1. SrSeO4 (space group Cmcm): DFT-r2SCAN electron effective mass for density of states calculations 0.58 mₑ, effective density of states in the conduction band at 300 K 1.1e+19 per cm³, energy offset of the second conduction band from the first 0.99 eV, hole effective mass 4.5 mₑ, m_dh* 6.8 mₑ, effective density of states at the valence band edge at 300 K 4.4e+20 per cm³
2. CsRbF3 (space group Cm, No. 8): DFT-r2SCAN electron effective mass for density of states calculations 6.5 mₑ, effective density of states in the conduction band at 300 K 4.2e+20 per cm³, hole effective mass 31 mₑ, m_dh* 35 mₑ, effective density of states at the valence band edge at 300 K 5.2e+21 per cm³, spacing between the uppermost valence band and the next one of like spin 0.00 eV
3. Sr3La(CN2)2F5 (space group Cm): DFT-r2SCAN electron effective mass for density of states calculations 4.6 mₑ, effective density of states in the conduction band at 300 K 2.5e+20 per cm³, energy offset of the second conduction band from the first 0.06 eV, hole effective mass 3.6 mₑ, m_dh* 3.4 mₑ, effective density of states at the valence band edge at 300 K 1.5e+20 per cm³
4. Rb2Hg2IrO6 (space group P-1, No. 2): DFT-r2SCAN electron effective mass for density of states calculations 6.0 mₑ, effective density of states in the conduction band at 300 K 3.7e+20 per cm³, E(next same-spin CB) − E(lowest CB) 0.36 eV, hole effective mass 6.7 mₑ, m_dh* 7.3 mₑ, effective density of states at the valence band edge at 300 K 4.9e+20 per cm³